Computed values

Formula; Space group; System; Theory; Remark; Result; experiment
GaN; -; -; GFN1-xTB (tight binding); -; lowest zone-center optical phonon frequency (negative if imaginary) 97.08 cm^-1; -
rutile SnO2; P42/mnm, tetragonal; +1.5% equibiaxial strain in (001), other strain components zero; rigid-ion Morse (force field); -; lowest zone-center optical phonon frequency (negative if imaginary) 167.5 cm^-1; -
Ga4TeSeS2; P3m1; +1.5% biaxial strain in the (0001) plane, other dimensions held; rVV10; -; lowest zone-center optical phonon frequency (negative if imaginary) 19.09 cm^-1; -
Ba2ScTaO6; P4/mmm, tetragonal; -; SevenNet-l3i5 (machine-learned potential); -; lowest zone-center optical phonon frequency (negative if imaginary) -122.2 cm^-1; -
HfSiO4; F-43m, cubic; -; PBE+D3(BJ); -; "lowest zone-center optical phonon frequency (negative if imaginary) 18.60 cm^-1; average electronic part of the relative permittivity 2.245"; HfSiO4 (phase not stated): electronic permittivity = 3.8
PtPdSi; F-43m, cubic; cell parameters taken from PtNiSi; PBE; -; lowest zone-center optical phonon frequency (negative if imaginary) 212.3 cm^-1; -
BiCl3; -; freestanding sheet; SevenNet-0+D3(BJ) (machine-learned potential); -; lowest zone-center optical phonon frequency (negative if imaginary) -31.68 cm^-1; -
NaSbTe2; P3m1, trigonal; -; LAK; doubtful; lowest zone-center optical phonon frequency (negative if imaginary) 15.02 cm^-1; -
HfTa2TiO8; Cmmm, orthorhombic; -; SevenNet-l3i5 (machine-learned potential); -; lowest zone-center optical phonon frequency (negative if imaginary) 76.38 cm^-1; -
Si2GeSn; P-4m2; -0.5% biaxial strain in the (110) plane; PET-MAD-S 1.6 (machine-learned potential); -; lowest zone-center optical phonon frequency (negative if imaginary) 86.27 cm^-1; -
NbTi2O6; P-3m1, trigonal; -; MACE-MPA-0 (machine-learned potential); -; lowest zone-center optical phonon frequency (negative if imaginary) 43.93 cm^-1; -
Ru; -; (0001) biaxial strain, ε = +2.25%; EAM (force field); -; lowest zone-center optical phonon frequency (negative if imaginary) 194.4 cm^-1; -
tetragonal WSi2; I4/mmm; -; PBEsol; -; lowest zone-center optical phonon frequency (negative if imaginary) 262.4 cm^-1; -
C15 CaAl2; Fd-3m; at 1 GPa; PBEsol; -; lowest zone-center optical phonon frequency (negative if imaginary) 186.5 cm^-1; -
B2PN; P-4m2; -1.6% biaxial strain in the (001) plane; GFN1-xTB (tight binding); -; lowest zone-center optical phonon frequency (negative if imaginary) 388.5 cm^-1; -
NbAlN2; P-6, hexagonal; -; SevenNet-l3i5 (machine-learned potential); -; lowest zone-center optical phonon frequency (negative if imaginary) 162.9 cm^-1; -